## Pb4SeS2Te (space group Pmmm)
optB88-vdW results
remark: doubtful: the gap is so narrow that the bands may be inverted
hole effective mass (harmonic mean over directions): 0.116 m_e